Simulation summary

Compound; Space group; Case; Method; Remark; ΔEB(C 1s) relative to the perfect crystal (initial state, mean of 3 atoms 1.8 Å from the defect centre) [eV]; C 1s binding energy shift relative to defect-free bulk in the initial-state approximation (single atom 2.1 Å from the defect centre) [eV]; ΔEB(C 1s) relative to the perfect crystal (initial state, mean of 3 atoms 2.2 Å from the defect centre) [eV]; ΔEB(C 1s) relative to the perfect crystal (initial state, mean of 3 atoms 2.5 Å from the defect centre) [eV]; ΔEB(C 1s) relative to the perfect crystal (initial state, mean of 5 atoms 2.7 Å from the defect centre) [eV]; ΔEB(C 1s) relative to the perfect crystal (initial state, mean of 2 atoms 3.6 Å from the defect centre) [eV]
C; Fd3̄m, #227; substitutional tungsten impurity, in the q = +2 charge state; DFT-r2SCAN; such values missed their lab check; 1.51; 1.00; 2.77; 2.38; 1.71; 1.77